| Compound | Symmetry | Method | Result |
|---|---|---|---|
| orthorhombic PdSc3 | No. 63 | DFT (r2SCAN) | atomic volume 22 A^3/atom |
| cubic InPdZrLi | No. 216 | DFT (r2SCAN) | density ρ 7.69 g/cm3; decomposition energy ΔE_d (compound minus competing phases) -53 meV/atom; cohesive energy 4.08 eV per atom |